Simulation summary

compound & space group & functional & remark & formation energy from the elements [eV/atom] \\
\hline
HfZr$_{2}$Rh$_{3}$ & Immm, orthorhombic & DFT (PBEsol) & - & -0.84 \\
Ag$_{3}$SnSb & P2$_{1}$/m, monoclinic & DFT (PBEsol) & - & 0.04 \\
AgPtAu$_{2}$Al$_{4}$ & P2$_{1}$, monoclinic & MS1 & doubtful: it includes the strain energy of another functional's geometry & -0.59 \\
Ge$_{5}$Si$_{3}$C$_{2}$ & Imm2, orthorhombic & OFR2 & doubtful: it includes the strain energy of another functional's geometry & 0.35 \\
Sr$_{2}$PdGe$_{2}$ & C2/m, monoclinic & DFT (PBEsol) & - & -0.69 \\
SrCaCu$_{2}$As$_{2}$ & P-3m1, trigonal & r2SCAN meta-GGA & - & -0.95 \\
AgHg$_{2}$InS$_{4}$ & I-42m, tetragonal & PET-MAD-S 1.6 (machine-learned potential) & - & -0.41 \\
PdNi$_{2}$Si$_{2}$ & P4/mbm, tetragonal & DFT-LDA & doubtful: it includes the strain energy of another functional's geometry & -0.60 \\
beta-RbCrCl$_{3}$ & - & MACE-MPA-0 (machine-learned potential) & not the ground state & -1.49 \\
V$_{4}$InAlC$_{2}$ & P-6m2, hexagonal & r2SCAN+D3(BJ)-ATM & - & -0.53 \\
HfZr$_{5}$N$_{5}$ & C2/m, monoclinic & r2SCAN+SOC & - & -1.79 \\
Ir$_{4}$CoAl$_{5}$ & P4/mmm, tetragonal & r2SCAN meta-GGA & - & -0.95 \\
Zr7TaC4N4 & Pm & MACE-MPA-0 (machine-learned potential) & - & -1.20 \\
BC$_{2}$V$_{6}$ & R-3, rhombohedral & DFT (PBEsol) & - & -0.41 \\
CoVO$_{4}$ & C2/m, monoclinic & DFT-LDA & doubtful: it includes the strain energy of another functional's geometry & -2.05 \\
Li$_{5}$Y$_{3}$ & Amm2, orthorhombic & DFT (PBEsol) & - & 0.18 \\
AgPt$_{3}$AlGa & Pmc2$_{1}$, orthorhombic & r2SCAN meta-GGA & - & -0.56 \\
TaRhAl$_{2}$ & P4/mmm, tetragonal & r2SCAN+SOC & - & -0.72 \\
CoRh$_{2}$SeS$_{3}$ & R-3m, rhombohedral & DFT (PBEsol) & - & -0.51 \\
Ti3Ir & Fm-3m & rev-vdW-DF2 & doubtful: it includes the strain energy of another functional's geometry & -0.54 \\
Sn2BiSbSe4S & Cm & r2SCAN-L & doubtful: it includes the strain energy of another functional's geometry & -0.33 \\
Sc$_{2}$SbS & R-3m, rhombohedral & DFT (PBEsol) & - & -1.46 \\
Mg2Sn5 & P4/mbm & HSE06 hybrid DFT & doubtful: it includes the strain energy of another functional's geometry & 0.00 \\
Sc$_{5}$PdGa$_{4}$ & P4/mmm, tetragonal & SG4 & doubtful: it includes the strain energy of another functional's geometry & -0.70 \\
AsP2S6 & P-31m & PET-MAD-S 1.6 (machine-learned potential) & doubtful: it includes the strain energy of another functional's geometry & -0.06 \\
Z phase (NbCrN) & - & MS1 & doubtful: it includes the strain energy of another functional's geometry & -0.71 \\
Fe$_{3}$Pt$_{2}$Ni & C2/m, monoclinic & PET-OMat-S (machine-learned potential) & - & -0.13 \\
NiRhAgCu$_{3}$ & I4/mmm, tetragonal & HSE06 hybrid DFT & doubtful: it includes the strain energy of another functional's geometry & 0.05 \\
ScGeNbO6 & P42nm & DFT (PBEsol) & - & -2.63 \\
NbPtS$_{2}$Se$_{2}$ & Pm, monoclinic & optB88-vdW & doubtful: it includes the strain energy of another functional's geometry & -0.67 \\
RuIrO$_{4}$ & I4$_{1}$md, tetragonal & DFT (PBEsol) & - & -1.01 \\
InPd$_{4}$Sb$_{3}$ & Imm2, orthorhombic & rMS-RPBEl & doubtful: it includes the strain energy of another functional's geometry & -0.52 \\